Calculated properties

We ran HSE06 on Nb replacing Al (Nb(Al)) in Al7BN8 [Cm, monoclinic] (atomically ordered alloy, substitution at the 4b Wyckoff site, 4 neighbouring N atoms, average site–N distance 1.90 Å) and found that its distance between Nb and its nearest neighbor N in the -1 charge state is 1.99 angstrom, its Nb dopant offset from the lattice site at q = -1 is 0.27 angstrom, its distance between Nb and its nearest neighbor N in the -2 charge state is 2.11 angstrom and its Nb dopant offset from the lattice site at q = -2 is 0.35 angstrom.